Q: What does DFT (PBE) give for Cu2InAlO4 [P2/m]?
A: The volume is 12.3 Å3/atom.

Q: What does DFT-LDA give for HgZnSSe [R3m] (-1.5% biaxial strain in the (0001) plane)?
A: The E(ε) − E(0) is 3.761 meV/atom and the average in-plane stress (σxx + σyy)/2 (tensile > 0) is -1.741 GPa.

Q: What does MS2 give for AuAgGa2 [Fm-3m] (on the lattice of AuScGa2)?
A: The computed electronic band gap is 0.00 eV.

Task: estimate the DFT (PBE) result for SnZn2O3 [Imm2].
Answer: volume 14.5 Å3/atom

Task: estimate the PBE+D3(BJ) result for HfSTe [P-3m1] (on the lattice of MoSTe).
Answer: avg. NN distance rNN 2.608 Å and average of the 6 shortest interatomic distances from the Hf site 2.687 Å

Task: estimate the DFT (PBE) result for Li4YNbN4 [P2/m] (remark: doubtful: it includes the strain energy of another functional's geometry).
Answer: enthalpy of formation -0.91 eV/atom

Task: estimate the DFT (PBEsol) result for WAl2 [P6222] (on the lattice of WSi2).
Answer: computed electronic band gap 0.00 eV

Q: What does PET-OMat-S (machine-learned potential) give for Co2Ni2Cu [R3m] (remark: without LO-TO splitting)?
A: The ω_max(Γ) is 277 cm⁻¹.

Task: estimate the DFT (PBEsol) result for Mg2Ge2N3Cl3 [R3] (+2.4% biaxial strain in the (10-10) plane) (remark: doubtful).
Answer: directionally averaged hole effective mass (harmonic mean) 0.835 m_0

Q: What does DFT (PBE) give for KNaO [F-43m] (remark: doubtful)?
A: The directionally averaged hole effective mass (harmonic mean) is 4.205 m_0.

Q: What does DFT (PBEsol) give for rock-salt BaSe [Fm-3m] (+3.6% uniaxial strain along [111], other dimensions held)?
A: The lowest ω_opt(Γ) (< 0 if imaginary) is 97.23 cm⁻¹, the relative permittivity εr (electronic contribution, averaged over directions) is 5.394, the static refractive index n(0) averaged over directions is 2.322 and the birefringence (ne − no) is 0.019.
As measured, unstrained BaSe (B1, Fm-3m) has a refractive index of 2.268 (at 589 nm). As measured, unstrained BaSe (rock-salt, Fm-3m) has an electronic permittivity of 4.9.

Q: What does PBE+D3(BJ) give for BiSbSeTe2 [Pm] (+4.5% shear strain between [010] and [100])?
A: The E(ε) − E(0) is 5.465 meV/atom and the tangential stress is 1.256 GPa.